crystal; space group; case; functional; remark; result
Ta2W2S3Se5; Pm; neutral Se interstitial, 24-atom cell; rVV10; doubtful: the cells may differ in a second way, such as a distortion that only some of them made, so their differences needn't come from the stated change; density of states within about 0.4 eV of the Fermi level 0.351 states/eV per atom
(010) delta-Mn2GeO4 surface; -; 9.3 Å slab; SevenNet-l3i5 (machine-learned potential); not the ground state; surface energy 0.95 J/m²
Fe2Pt2Ni5; -; (100) thin film, thickness: approx. 12 Å, indexing: ordered cell, substitution: Co for outermost Ni; HISS; -; work function 4.43 eV
Tl2AlGaSe4; I-42m; -; HSE06; -; mean electron effective mass 0.30 electron masses
YBiSe; P4/nmm; (100) surface, 8.4 Å film; TASK; -; computed smallest direct gap 1.333 eV
ScHf3N2; #164; -; PBEsol; -; density of states within about 0.4 eV of the Fermi level 0.714 states/eV per atom
(110) MgAgSn surface; #216; 9.1 Å slab; PBEsol; -; surface energy 0.88 J/m²
Ta5C2N3; Cm; Nb substituting for Ta (site 5 of 5), 1 in 15; r2SCAN-L; -; density of states within about 0.4 eV of the Fermi level 0.473 states/eV per atom
ordered LiHf0.5Ti0.5RhPb; #115; -; EV93; -; median energy of the optical transitions 2.648 eV
(100) HfFe4Ge6 surface; #121; 9.1 Å slab; PET-OMat-S (machine-learned potential); -; surface energy 1.60 J/m²
(010) Y3Sc2InN6 surface; #65; 21.3 Å slab; r2SCAN+D3(BJ)-ATM; -; electron affinity 2.78 eV
Hf2SSe3; Pmn21; sheet, 3 layers; mTASK; -; mean electron effective mass 0.40 electron masses
In4Ga11GeP4As12; #44; -; SOGGA11; -; computed gap between filled and empty levels 0.000 eV
Ba3PbO4; P4mm; -; r2SCAN+D3(BJ); -; volume 19.5 Å³ per atom
(100) BaAgF5 surface; #2; 8.3 Å slab; r2SCAN+D3(BJ)-ATM; doubtful: it includes the strain energy of another functional's geometry; surface energy 0.50 J/m²
CdHg3Zn3Te7; R3m; neutral Hg vacancy (site 3 of 3), 42-atom cell, from the pure elements; MS1; doubtful: it includes the strain energy of another functional's geometry; formation energy 1.66 eV